DFT results

Formula, Space group, System, Theory, Minimum O-B distance [Å], O–vacancy distance (vacancy on the nearest ideal Ti site) [Å]
TiB2, P6/mmm, "O trapped at a vacancy of Ti, O next to 2 B", r2SCAN meta-GGA, 1.48, 1.27